Computed values

Ba5Ga5Sb (P-6m2, No. 187) by r²SCAN → mean Bader basin volume (Ba) 30.1 Å³, mean Bader basin volume (Ga) 26.2 Å³, mean Bader basin volume (Sb) 58.2 Å³
CsRh3S5 (C2/m) by r²SCAN → mean Bader basin volume (Cs) 32.8 Å³, mean Bader basin volume (Rh) 14.2 Å³, mean Bader basin volume (S) 20.7 Å³
ScPdAu4 (C2/m) by r²SCAN → mean Bader basin volume (Sc) 10.1 Å³, mean Bader basin volume (Pd) 16.7 Å³, mean Bader basin volume (Au) 19.2 Å³
Sr2Rh2Al (Immm, No. 71) by r²SCAN → mean Bader basin volume (Sr) 19.7 Å³, mean Bader basin volume (Rh) 31.6 Å³, mean Bader basin volume (Al) 12.9 Å³
ScNi9Sb2 (P4/mmm) by r²SCAN → mean Bader basin volume (Sc) 9.3 Å³, mean Bader basin volume (Ni) 12.0 Å³, mean Bader basin volume (Sb) 16.1 Å³
BeFeF5 (Pnma) by r²SCAN+U → mean Bader basin volume (Be) 1.3 Å³, mean Bader basin volume (Fe) 7.1 Å³, mean Bader basin volume (F) 15.6 Å³
LaPaS3 (Pnma, No. 62) by r²SCAN → mean Bader basin volume (La) 20.8 Å³, mean Bader basin volume (Pa) 21.4 Å³, mean Bader basin volume (S) 25.7 Å³
silver tetrathiotungstate (I-42m, No. 121) by r²SCAN+rVV10 → mean Bader basin volume (Ag) 21.2 Å³, mean Bader basin volume (W) 14.2 Å³, mean Bader basin volume (S) 27.6 Å³
MgTa4Ru5 (P4/mmm, No. 123) by r²SCAN → mean Bader basin volume (Mg) 5.3 Å³, mean Bader basin volume (Ta) 13.3 Å³, mean Bader basin volume (Ru) 19.6 Å³
Ta6NbRu (I4/mmm, No. 139) by r²SCAN → mean Bader basin volume (Ta) 17.0 Å³, mean Bader basin volume (Nb) 15.9 Å³, mean Bader basin volume (Ru) 20.2 Å³
C18H12ClN2O2Rh (P-1, No. 2) by r²SCAN+rVV10 → mean Bader basin volume (N) 11.2 Å³, mean Bader basin volume (H) 6.7 Å³, mean Bader basin volume (Rh) 21.3 Å³, mean Bader basin volume (C) 10.9 Å³, mean Bader basin volume (O) 20.1 Å³, mean Bader basin volume (Cl) 34.8 Å³
NbRh (Amm2) by r²SCAN → mean Bader basin volume (Nb) 13.5 Å³, mean Bader basin volume (Rh) 18.0 Å³
Sn4As3 (R-3m, No. 166) by r²SCAN+rVV10 → mean Bader basin volume (Sn) 23.9 Å³, mean Bader basin volume (As) 26.3 Å³
Lu2GeBr2 (R-3m, No. 166) by r²SCAN+rVV10 → mean Bader basin volume (Lu) 15.2 Å³, mean Bader basin volume (Ge) 31.4 Å³, mean Bader basin volume (Br) 36.4 Å³
ordered Pd7Sb0.5As0.5 (Amm2, No. 38) by r²SCAN → mean Bader basin volume (Pd) 15.3 Å³, mean Bader basin volume (Sb) 16.0 Å³, mean Bader basin volume (As) 14.8 Å³
ThPd5Cu2 (I4/mmm, No. 139) by r²SCAN → mean Bader basin volume (Th) 18.6 Å³, mean Bader basin volume (Pd) 17.0 Å³, mean Bader basin volume (Cu) 11.4 Å³
Zr5Ge2Te2 (Cmce, No. 64) by r²SCAN → mean Bader basin volume (Zr) 16.4 Å³, mean Bader basin volume (Ge) 23.0 Å³, mean Bader basin volume (Te) 32.3 Å³
Zr2Ni2Rh (P4/mbm, No. 127) by r²SCAN → mean Bader basin volume (Zr) 13.2 Å³, mean Bader basin volume (Ni) 15.2 Å³, mean Bader basin volume (Rh) 21.1 Å³
ordered In0.5Ga0.5 (Pmmn, No. 59) by r²SCAN → mean Bader basin volume (In) 24.8 Å³, mean Bader basin volume (Ga) 19.9 Å³
Ti6Mn5In (Immm, No. 71) by r²SCAN → mean Bader basin volume (Ti) 11.9 Å³, mean Bader basin volume (Mn) 18.4 Å³, mean Bader basin volume (In) 23.8 Å³
Ru2VGa (Fm-3m, No. 225) by r²SCAN → mean Bader basin volume (Ru) 16.6 Å³, mean Bader basin volume (V) 9.1 Å³, mean Bader basin volume (Ga) 11.1 Å³
LaYV2O8 (I-4m2, No. 119) by r²SCAN → mean Bader basin volume (La) 17.2 Å³, mean Bader basin volume (Y) 12.5 Å³, mean Bader basin volume (V) 7.5 Å³, mean Bader basin volume (O) 15.8 Å³
Fr5OsO6 (C2/m, No. 12) by r²SCAN → mean Bader basin volume (Fr) 36.3 Å³, mean Bader basin volume (Os) 9.8 Å³, mean Bader basin volume (O) 15.1 Å³
Sr2NiP (R3m, No. 160) by r²SCAN+rVV10 → mean Bader basin volume (Sr) 33.9 Å³, mean Bader basin volume (Ni) 18.6 Å³, mean Bader basin volume (P) 25.5 Å³